Task: estimate the r2SCAN meta-GGA result for the (101) ordered CaGe0.25Si0.75N2 surface (#81) (remark: may be polar).
Answer: surface energy 1.7 J/m²

Q: What does r2SCAN meta-GGA give for the (001) F1 O4 Tm3 surface (#12)?
A: The surface energy is 0.4 J/m².

Q: What does r2SCAN+rVV10 give for the (401) Bi1 Sb1 Te3 surface (#12)?
A: The surface energy is 0.2 J/m².

Q: What does r2SCAN meta-GGA give for the (10-10) phenacite-type zinc orthogermanate surface?
A: The surface energy is 1.1 J/m².

Task: estimate the r2SCAN+rVV10 result for the (001) Bi1 Br2 Re4 S8 surface (#2).
Answer: surface energy 0.2 J/m²

Task: estimate the r2SCAN meta-GGA result for the (110) Be3 N4 W1 surface (#31).
Answer: surface energy 1.1 J/m²

Task: estimate the r2SCAN+rVV10 result for the (001) ordered In0.5Al0.5P surface (#115).
Answer: surface energy 1.3 J/m²

Task: estimate the r2SCAN meta-GGA result for the (11-21) Hg2 Li1 surface (#180).
Answer: surface energy 0.5 J/m²